gaseous AlCl3(NH3), name: amminetrichloroaluminium by binary-encounter-Bethe (BEB) theory on Hartree-Fock orbitals with an ωB97M-V threshold (remark: not checked against measurements) → k_ion (Maxwellian electrons, k_BT = 2 eV) 2.4e-16 m³/s, k_ion (Maxwellian electrons, k_BT = 3 eV) 2.5e-15 m³/s, k_ion (Maxwellian electrons, k_BT = 5 eV) 1.8e-14 m³/s, k_ion (Maxwellian electrons, k_BT = 10 eV) 1e-13 m³/s
bare TiN(100), reaction C6H9* + H2 → hexyne + H* at a full inhibitor layer of 3-hexyne (bound by hexyne → C6H9* + ½ H2; 2.8 per nm²), 1.78 nm² cell, gas at 10 Pa by transition-state theory on rev-vdW-DF2//r2SCAN+rVV10 (remark: r2SCAN+rVV10 missed its lab check on layers' densities and losses; the loss may only thin the layer) → log10 of the net rate per site in s⁻¹ at 150 °C, for this reaction in the absence of competing ones -3.3, log10 of the net rate per site in s⁻¹ at 250 °C, for this reaction in the absence of competing ones -2.2, log10 of the net rate per site in s⁻¹ at 350 °C, for this reaction in the absence of competing ones -1.4, log10 of the net rate per site in s⁻¹ at 450 °C, for this reaction in the absence of competing ones -0.9
clean (0001) surface of ruthenium, reaction HfCl4 → HfCl3* + Cl* at a full inhibitor layer of bis(dimethylamino)dimethylsilane (bound by SiMe2(NMe2)2 → SiC6H17N2* + ½ H2; 1.9 per nm²), A = 1.57 nm² per cell by rev-vdW-DF2//r2SCAN+rVV10 (remark: not checked against measurements; an unconfirmed saddle; the inhibitors move aside, over an unknown barrier) → E_TS − E(separated reactants) -0.31 eV, activation energy from the adsorbed state 0.32 eV, shift of the transition-state energy by the inhibitor, inhibited less uninhibited surface, each at its best site 2.02 eV
anatase-type TiO₂ with Zr occupying 4 of the Ti sites in 8 formula units, one SQS supercell relaxed to zero stress, P21 symmetry, parent anatase axes, a ≤ b, clamped single-domain response at 0 K by r2SCAN+rVV10 with PBEsol's Born charges and ε∞ (remark: this method missed its lab check; functionals disagree on how polar it is; seems to include a switch that may be irreversible; the cell is polar, so this may be a frozen ferroelectric's response) → b-axis relative permittivity between −1 and +1 MV/cm 86.6, P_ind along b (E = 1 MV/cm, stiffer sense) 3.33 μC/cm², stored energy density ∫E dP from 0 to 1 MV/cm along b, on the stiffer side of the P–E curve 1.57 J/cm³, P_ind along b at 1 MV/cm (softer field polarity) 11.82 μC/cm², energy storage density at 1 MV/cm along b, in the softer direction 2.52 J/cm³
MoF6 adsorbed on Mo(110), with half a layer of O in threefold hollows (2×1), coverage 0.89 per nm², reacted: split into MoF4 (on Mo and O) and 2 × F (on Mo), 2 Mo-F bonds opened by rev-vdW-DF2 (remark: not checked against measurements; other products may be lower) → reaction energy for chemisorption from the gas, with reaction at the surface (negative = exothermic) -2.43 eV
Sc–Tc pair (neutral atoms, isolated), lowest-energy state found, separate α and β spatial orbitals by scalar-relativistic r2SCAN → net number of unpaired electrons at 0.6 Å 0.00, net number of unpaired electrons at 0.7 Å 0.00, net number of unpaired electrons at 0.8 Å 0.00, net number of unpaired electrons at 0.9 Å 0.00, net number of unpaired electrons at 1 Å 0.00, net number of unpaired electrons at 1.1 Å 0.00
AlN(101̄0) from a bare start, with 1.1 N per nm² substituted, each by 3 Cl, surface area of 0.93 nm² per cell by r2SCAN+rVV10 → back bonds broken per computational cell 0.0
Ga–Hg pair (neutral atoms, isolated), lowest state found, E_int/V_nn, with V_nn the nuclear repulsion energy by scalar-relativistic r2SCAN (remark: not checked against measurements) → screening function of the repulsive pair potential at 2.4 Å -1.12e-05, screening function of the repulsive pair potential at 2.6 Å -2.5e-05
transition state of the gas-phase reaction Si(CH3)3(N(CH3)2) + cyclo[CH2SiH2CH2SiH2] → Si(CH3)3(CH2SiH2CH2SiH2N(CH3)2), singlet path; second reactant: a molecular model of a carbosilane ring of two Si; surface modeled: a low-k organosilicate by ωB97X-D3(BJ) → unsigned imaginary frequency ν_i 179 cm-1, Hirshfeld partial charge summed over the first reactant's atoms 0.26 e
gas-phase reaction Si(iBu)Cl3 → SiHCl3 + Me2C=CH2 by ωB97M-V//PBE0-D3(BJ) (remark: not checked against measurements) → enthalpy of activation, ΔH‡, at T = 298 K for one step 285.4 kJ/mol, one-step Gibbs energy of the transition state relative to the reactants at 298 K and 1 bar 289 kJ/mol, one-step Gibbs energy of the transition state relative to the reactants at 500 K and 1 bar 290 kJ/mol, one-step Gibbs energy of the transition state relative to the reactants at 700 K and 1 bar 292 kJ/mol
Si(111), with one H on each top Si atom, etch step (*Si)GeBr3 + HF(g) + H2O(g) → *SiH + GeBr3F(g) + H2O(g) (HF breaking the last Ge-Si back bond, with H2O as the proton's relay), 1.15 nm² cell by HSE06-D3(BJ)//r2SCAN+rVV10 with a ωB97M-V cluster correction (remark: not checked against measurements) → energy of co-adsorption of both molecules prior to reaction (exothermic negative) -0.74 eV, E_rxn (non-interacting products minus non-interacting reactants) 0.47 eV, reaction energy from separated reactants to adsorbed products -0.16 eV, energy required to desorb both gaseous products 0.63 eV
the aqueous cleavage of the Si-H bond of Si(SiH3)2(OH)-H (a cluster model of silicon) by HF2⁻, 3 further explicit waters, etchant at 1 mol/L, associative path by PBE0-D3(BJ)/SMD//B3LYP-D4 (remark: this method missed its lab check; the change with temperature is unreliable) → log10 k (Eyring, per bond, k in s⁻¹, 80 °C, 1 M etchant) 2.7
ScAl in No. 221, native Al interstitial by DFT-r2SCAN (remark: not checked against measurements) → effective formation energy at 300 °C and exact stoichiometry 3.30 eV
an isolated pair of neutral S and Co atoms, lowest electronic state found, relative to the separate atoms by scalar-relativistic CCSD(T) (remark: not checked against measurements) → potential energy of interaction with the atoms 0.2 Å apart 8243.0 eV, potential energy of interaction with the atoms 0.25 Å apart 5187.8 eV, potential energy of interaction with the atoms 0.3 Å apart 3389.4 eV, potential energy of interaction with the atoms 0.4 Å apart 1592.4 eV, potential energy of interaction with the atoms 0.45 Å apart 1136.7 eV, potential energy of interaction with the atoms 0.5 Å apart 836.8 eV
one Ga atom on defect-free freestanding single-layer 1T-TiS₂, at its landing site by r2SCAN+rVV10 → net Bader charge of Ga 0.72 e, Hirshfeld moment on Ga 0.00 Bohr magnetons, total magnetic moment 0 Bohr magnetons, shortest Ga-S distance 2.61 Å
CoSi in No. 198, randomly distributed Co_Si substitutional defects, 24% Si-site defects, equivalent to 12.0 in every 100 lattice sites, spins initialized ferromagnetically by DFT-PBEsol → average magnitude of the atomic magnetic moments 0.34 Bohr magnetons, max. abs. site magnetic moment 1.63 Bohr magnetons